DFT results

tetragonal Bi₂O₂BrI [P4mm, tetragonal] by HSEsol → theoretical minimum vertical band gap 2.715 eV, hole effective mass mh* harmonically averaged over directions 0.630 m_e
rhombohedral CaI₂ [R-3m, rhombohedral], nanosheet, 1 layer by HLE17 → theoretical minimum vertical band gap 4.839 eV
monoclinic MgCdSe₂(010) surface [Cm, monoclinic], 4.3 Å film by r²SCAN → theoretical minimum vertical band gap 2.930 eV
trigonal Cd₃HgTe₄(11-20) surface [P3m1, trigonal], 9.2 Å film by HSE → theoretical minimum vertical band gap 2.081 eV; vs lab value: Cd0.75Hg0.25Te (alloy, F-43m): optical gap 1.15 eV (film, electrodeposited as x = 0.72, annealed at 300 C with Hg loss, optical absorption)